Ta4N5 (I4/m, No. 87), interstitial boron (B_i) diffusion, at the highest saddle for diffusion along [001], B next to 1 N, host N displaced off the lattice sites by DFT (r2SCAN) => lower local-mode energy ħω_⊥ of boron transverse to the path (frozen host) 87 meV, higher vibrational energy ħω of B perpendicular to the migration path (host atoms fixed) 193 meV
AlTi2N (P63/mmc, No. 194), vacancy-assisted gold migration, on Al's site, paired with a vacancy of Al by RPBE on r2SCAN geometries (remark: not checked against measurements; activation energies built on it missed their lab check) => migration energy in the (001) plane 0.75 eV, highest saddle-point energy for solute jumps, relative to the most stable solute–vacancy pair 0.59 eV